ZnAuLaGe2 [I-4m2, no. 119] | DFT-r2SCAN | quadrupole coupling size (Zn) 10.3 MHz | highest NQR line (Zn) 3.08 MHz | field gradient Vzz (Ge) 7.21 ×10²¹ V/m² | field gradient's asymmetry (Ge) 0.11 | quadrupole coupling size (Ge) 34.2 MHz | highest NQR line (Ge) 5.69 MHz
Mn2NiSe4 [Fd-3m, no. 227] | DFT-r2SCAN | unscreened plasma energy of free electrons 2.63 eV | lowest plasmon 18.98 eV | sunlight absorbed by an opaque piece 55 % | daylight through a 10 nm film 41 % | mean interband ε2 from 800 to 2500 nm 20
La3As2Se [P-3m1] | r²SCAN+rVV10 | mean Bader basin volume (La) 23.2 Å³ | mean Bader basin volume (As) 35.1 Å³ | mean Bader basin volume (Se) 34.4 Å³
C9H9ClN4O [P-1] | r²SCAN+rVV10 | electron mass (at 18° from [101]) 2.2 m_e | electron mass (at 32° from a) 5.3 m_e | electron mass (at 11° from the normal to the ac plane) 13 m_e
Ni2TiZr [P2_1/m, no. 11] | DFT-r2SCAN | reflectance (450 nm) 52 % | reflectance (550 nm) 54 % | reflectance (633 nm) 55 % | reflectance (650 nm) 55 %
ZnPt4Sr2Ge3 [P-4m2, no. 115] | DFT-r2SCAN | interband ε2 (0.5 eV) 73 | interband ε2 (0.75 eV) 50 | interband ε2 (1 eV) 28 | interband ε2 (1.25 eV) 19 | interband ε2 (1.5 eV) 16 | interband ε2 (2 eV) 11
LaMg3In2 [C2/m] | DFT-r2SCAN | elastic constant (C11) 91.7 GPa | elastic constant (C12) 31.7 GPa | elastic constant (C13) 18.0 GPa | elastic constant (C22) 97.0 GPa | elastic constant (C23) 23.6 GPa | elastic constant (C33) 89.5 GPa
FeCoSb4O12 [Cmmm, no. 65] | r²SCAN+U | sizes of spin moments (with spin-orbit coupling, Co) 2.61 μB | sizes of spin moments (with spin-orbit coupling, Fe) 3.47 μB